Be2Zn3STe4 (R3m) by r2SCAN+SOC (remark: doubtful: it includes the strain energy of another functional's geometry) -> ΔE_f -0.53 eV per atom
Fe4Pd3Pt (C222) by PBEsol -> ΔE_f -0.03 eV per atom
RuAl2 (I4/mmm) by PBEsol+DMFT -> long-time d-shell moment in the paramagnet (maximum over sites) 0.074 μB, largest instantaneous d-electron local moment 1.382 μB, m*/m_band 1.100
Ti2Nb2SeS (Imma), +3.38% shear strain between [010] and [001] by optB88-vdW -> calculated band gap E_g 0.00 eV
PdInSb (Fmmm) by PBEsol -> DOS within ~0.2 eV of E_F 0.358 states/eV per atom, unscreened plasma energy averaged over polarisation directions 5.839 eV, ⟨ρλ⟩ (orientational average) 12.72 10⁻¹⁶ Ω m²
SrSb2SnO6 (R3), +4.5% strain applied along the [0001] axis by evGW@r2SCAN -> calculated band gap E_g 5.43 eV
Cs2SeI4 (I4/mmm) by PET-OMAD-S+D3(BJ) (machine-learned potential) -> average volume per atom 44.3 Å^3/atom
SrNbNO2 (P4mm) by PET-OMAD-S (machine-learned potential) -> average volume per atom 13.6 Å^3/atom
TiTa2C2 (Immm) by PBEsol+DMFT -> calculated band gap E_g 0.00 eV
F (R-3m), at 4 GPa by SevenNet-l3i5+D3(BJ) (machine-learned potential) -> softest optical mode frequency at q = 0 (negative if unstable) 226.5 1/cm
LiHfRhSn (F-43m) by PBEsol -> ΔE_f -0.77 eV per atom
ZnSnSbP (Cc) by PBEsol -> polycrystalline shear wave velocity 2.428 km/s, Debye temperature (elastic) 270.7 K